## Ni3PtGe4 (space group P21/m), (001) surface, no spin
r²SCAN results
work function: 4.77 eV

## CuZrMg2 (space group P4/nmm), (0 0 1)-oriented surface
r²SCAN results
work function: 3.89 eV

## Al7MgBa2 (space group C222), (0 1 1)-oriented surface
r2SCAN+rVV10 results
work function: 3.52 eV

## Zn4Pt2La (space group P42/mnm), (2 1 0)-oriented surface
r²SCAN results
work function: 3.40 eV